{"formula": "Au3Ag4", "sg": "Immm", "case": "under uniaxial strain of +0.75% in the [100] direction", "xc": "EAM (force field)", "elastic strain energy [meV per atom]": 0.315, "uniaxial tensile stress (negative in compression) [GPa]": 0.780}
{"formula": "hexagonal Gd2O3", "sg": "P-3m1", "case": "+0.8% biaxial strain in the (11-20) plane", "xc": "PET-OMat-S (machine-learned potential)", "elastic strain energy [meV per atom]": 0.886, "average of the two in-plane principal stresses (tension taken as positive) [GPa]": 1.284}
{"formula": "ordered TiIn0.8Ga0.2", "sg": "P4/mmm", "case": "uniaxial strain ∥ [110]: +3%, transverse dimensions constant", "xc": "PET-OMat-S (machine-learned potential)", "elastic strain energy [meV per atom]": 7.143, "uniaxial tensile stress (negative in compression) [GPa]": 3.965}
{"formula": "khatyrkite (Al2Cu)", "case": "uniaxial strain ∥ [100]: -2.25%, transverse dimensions constant", "xc": "EAM (force field)", "elastic strain energy [meV per atom]": 5.009, "uniaxial tensile stress (negative in compression) [GPa]": -4.848}
{"formula": "Cs2MnF5", "sg": "P4/mmm", "case": "+1% biaxial strain in the (001) plane", "xc": "PET-OMat-S (machine-learned potential)", "remark": "not the ground state", "elastic strain energy [meV per atom]": 0.462, "average of the two in-plane principal stresses (tension taken as positive) [GPa]": 0.319}
{"formula": "In2MnZnF6", "sg": "Fm-3m", "case": "-3% uniaxial strain along [110]", "xc": "MACE-MPA-0 (machine-learned potential)", "elastic strain energy [meV per atom]": 3.300, "uniaxial tensile stress (negative in compression) [GPa]": -2.264}
{"formula": "H5NCl2", "sg": "Imm2", "case": "+5.4% shear strain between [010] and [001]", "xc": "LDA", "elastic strain energy [meV per atom]": 0.271, "τ [GPa]": 0.137}
{"formula": "GdCoPb5", "sg": "P4/mmm", "case": "(001) in-plane biaxial strain of +2%", "xc": "SevenNet-l3i5 (machine-learned potential)", "elastic strain energy [meV per atom]": 3.836, "average of the two in-plane principal stresses (tension taken as positive) [GPa]": 1.064}
{"formula": "Hf2NbSe3Te3", "sg": "P3m1", "case": "(0001) in-plane biaxial strain of +2%", "xc": "rev-vdW-DF2", "remark": "doubtful", "elastic strain energy [meV per atom]": 7.460}
{"formula": "HfZr3Ni2Ge2Si2", "sg": "Cm", "case": "(010) biaxial strain, ε∥ = -4.5%, ε⊥ = 0", "xc": "MACE-MPA-0 (machine-learned potential)", "elastic strain energy [meV per atom]": 80.91, "average of the two in-plane principal stresses (tension taken as positive) [GPa]": -19.60}
{"formula": "Y3PbC", "sg": "Pm-3m", "case": "(110) in-plane biaxial strain of +1.6%", "xc": "PET-MAD-S 1.6 (machine-learned potential)", "elastic strain energy [meV per atom]": 6.498, "average of the two in-plane principal stresses (tension taken as positive) [GPa]": 2.707}
{"formula": "Fe3Al (triiron aluminide)", "sg": "Fm-3m", "case": "under uniaxial strain of -1.2% in the [111] direction", "xc": "MEAM (force field)", "elastic strain energy [meV per atom]": 1.440, "uniaxial tensile stress (negative in compression) [GPa]": -3.267}
{"formula": "Ti5Co2", "sg": "C2/c", "case": "under uniaxial strain of -2% in the [010] direction", "xc": "PBEsol", "elastic strain energy [meV per atom]": 0.680, "uniaxial tensile stress (negative in compression) [GPa]": -1.413}
{"formula": "NbMo3Co3", "sg": "P-6m2", "case": "under uniaxial strain of -1.5% in the [11-20] direction", "xc": "PET-OMat-S (machine-learned potential)", "elastic strain energy [meV per atom]": 3.176, "uniaxial tensile stress (negative in compression) [GPa]": -5.005}
{"formula": "Hf2Zr2Se7Te", "sg": "Pm", "case": "uniaxial strain ∥ [100]: +1.5%, transverse dimensions constant", "xc": "r2SCAN+D3(BJ)", "elastic strain energy [meV per atom]": 1.975, "uniaxial tensile stress (negative in compression) [GPa]": 1.667}
{"formula": "monoclinic cadmium metasilicate", "case": "under uniaxial strain of -1% in the [010] direction", "xc": "PET-OMat-S+D3(BJ) (machine-learned potential)", "elastic strain energy [meV per atom]": 0.659, "uniaxial tensile stress (negative in compression) [GPa]": -1.612}